Simulation summary

Crystal & Space group & observed & Theory & Bulk modulus (K) [GPa] \\
\hline
Sr$_6$PdCu & R$\bar{3}$, rhombohedral & - & r2SCAN & 16.9 \\
K7PbBi2B15O30 & R32 & - & r2SCAN & 45.7 \\
SrWON$_2$ & P1, triclinic & - & r2SCAN & 146 \\
C9H6O7Sr & P-1 & - & r2SCAN+rVV10 & 20.1 \\
Sr$_2$Ir$_3$PtSn$_4$ & P$\bar{4}$m2, tetragonal & - & r2SCAN & 101 \\
BaO$_2$ & Pnma, orthorhombic & BaO2 (I4/mmm): bulk modulus = 105 GPa & r2SCAN & 65.3 \\
SrCuAsSe$_3$ & P2$_1$/m, monoclinic & - & r2SCAN & 42.9 \\
Sn$_2$OF$_2$ & P4$_2$/nmc, tetragonal & - & r2SCAN & 34.9 \\
CsCl-type TbCd & - & - & r2SCAN & 60.0 \\
ScZrZnAl & P4mm, tetragonal & - & r2SCAN & 96.5 \\
RhPt$_2$ & P$\bar{3}$m1, trigonal & - & r2SCAN & 237 \\
La$_2$VN$_2$ & C2/m, monoclinic & - & r2SCAN & 80.5 \\
FrTaB$_2$O$_6$ & Pmn2$_1$, orthorhombic & - & r2SCAN & 99.7 \\
ZrSi64 & P-43m & - & r2SCAN & 96.7 \\
Ti8Al & I4/mmm & - & r2SCAN & 99.6 \\
ordered SnTe$_{0.25}$S$_{0.75}$ & Pmn2$_1$, orthorhombic & - & r2SCAN+rVV10 & 28.4 \\